Within PBEsol on HSE06 geometries, the H–Mg complex (H_{i}–Mg_{Hf}) in monoclinic hafnium oxide (charge 0, spin 1/2, about C1 symmetry, nucleus: O with 2 Hf at 2.06 to 2.10 Å and 1 O at 2.34 Å, with the most spin) (remark: this charge is never the stable one) is found to have an isotropic part of the ¹⁷O hyperfine tensor of -25.2 MHz, a ¹⁷O dipolar hyperfine coupling T (A∥ = a_iso + 2T) of -81.5 MHz, a C_Q(¹⁷O) of -8.85 MHz and an atomic spin population (Voronoi partitioning) of 0.538 electrons.
SiH2Cl2 adsorbed on bare Mo(110) (coverage 0.89 per nm², reacted: split into SiH2 (on Mo) and 2 × Cl (on Mo), 2 Si-Cl bonds opened) was studied in vdW-DF2 (remark: the same calculation in r2SCAN+rVV10 missed its lab check; other products may be lower), where its reaction energy for chemisorption from the gas, with reaction at the surface (negative = exothermic) equals -3.09 eV.
Within HSE06 on r2SCAN+rVV10 geometries, HfO2 in the centrosymmetric orthorhombic Pbcn structure with niobium substituting for 12.5% of the cations and nitrogen for 6.25% of the anions (zero external stress, random alloy modelled by one Hf28Nb4O60N4 SQS) (remark: not checked against measurements) is found to have an energy referenced to the polar Pca21 structure of -15.3 meV per formula unit.
Within DFT-r2SCAN, 3C-SiC (F-43m) with Bi on 1.56% of the Si sites (7.6×10²⁰ cm⁻³) (periodic array of neutral dopants, at the undoped r2SCAN lattice, site symmetry -43m) (remark: not checked against measurements) is found to have a mean Bi nearest-neighbour bond length of 2.134 Å, an off-centre displacement of bismuth of 0.00 Å and a mean radius R_1 of the replaced atom's first coordination shell in the dopant-free host of 1.887 Å.